DFT results

Ag2AsPS4 in P1 was studied in HSE06, where its electronic permittivity equals 6.25, its refractive index equals 2.50, its birefringence equals 0.340, its reflectance below the gap equals 0.184 and its electronic polarisability equals 27.7 Å³ per formula unit.
Within r²SCAN, CsVN2 in Fd-3m is found to have a mean on site force constant (Cs) of 50 N/m, a mean on site force constant (V) of 533 N/m and a mean on site force constant (N) of 220 N/m.
Within r²SCAN+rVV10, defect chalcopyrite HgGa2Se4 in I-4 (at 600 K) is found to have a frequency below which heat is carried in 100 nm grains (50%) of 30 cm-1 and a frequency below which heat is carried in 100 nm grains (90%) of 83 cm-1.
Within r²SCAN, Zn3N2 in Ia-3 (at 300 K) is found to have a lattice thermal conductivity of 2.9 W/(m K), an isotopically pure lattice thermal conductivity of 2.9 W/(m K), a lattice thermal conductivity in 100 nm grains of 2.1 W/(m K), a lattice thermal diffusivity of 0.97 mm²/s, an isochoric heat capacity of 3.01 MJ/(m³ K) and a heat capacity weighted anharmonic linewidth percent of frequency of 4.3.
Within r²SCAN+SOC, holes in CaInNbO5 in C2/c is found to have a Seebeck coefficient at 600 K (doping 1e+18 per cm³) of 780 μV/K, a Seebeck coefficient at 600 K (doping 1e+19 per cm³) of 582 μV/K, a Seebeck coefficient at 600 K (doping 1e+20 per cm³) of 383 μV/K and a Seebeck coefficient at 600 K (doping 1e+21 per cm³) of 181 μV/K.
Within HSE06+SOC, electron carriers in Na5Hf2F13 in C2/m is found to have a Seebeck coefficient at 300 K (doping 1e+18 per cm³) of -432 μV/K, a Seebeck coefficient at 300 K (doping 1e+19 per cm³) of -238 μV/K, a Seebeck coefficient at 300 K (doping 1e+20 per cm³) of -89 μV/K and a Seebeck coefficient at 300 K (doping 1e+21 per cm³) of -36 μV/K.
CuRu3O12 in R3c was studied in r²SCAN, where its mean phonon frequency (Cu) equals 156 cm-1, its mean phonon frequency (Ru) equals 264 cm-1 and its mean phonon frequency (O) equals 410 cm-1.
Na2UTeO7 in Ama2 was studied in r²SCAN, where its mean on site force constant (Na) equals 41 N/m, its mean on site force constant (U) equals 694 N/m, its mean on site force constant (Te) equals 725 N/m and its mean on site force constant (O) equals 216 N/m.
AgAl(SeO4)2 in C2/m was studied in r²SCAN, where its highest mode slope equals 4.9 cm-1/GPa, its highest mode Gruneisen parameter equals 0.19, its least Gruneisen parameter of modes from 50 cm-1 equals -2.4 and its bulk modulus equals 37 GPa.
Zr2ON2 in P1 was studied in r²SCAN (remark: signs depend on the cell's orientation), where its ions' part of the Pockels coefficient (r22) equals 1.85 pm/V, its ions' part of the Pockels coefficient (r11) equals 1.61 pm/V, its ions' part of the Pockels coefficient (r32) equals -1.33 pm/V, its ions' part of the Pockels coefficient (r43) equals -1.22 pm/V, its ions' part of the Pockels coefficient (r31) equals -0.92 pm/V and its ions' part of the Pockels coefficient (r53) equals -0.72 pm/V.
Within r²SCAN+rVV10, SrAu2GeSe2S2 in C2 is found to have an energy of formation of -0.7 eV per atom.
Cr(BF4)2 in C2/c was studied in r²SCAN+U, where its mean phonon frequency (Cr) equals 212 cm-1, its mean phonon frequency (B) equals 896 cm-1 and its mean phonon frequency (F) equals 365 cm-1.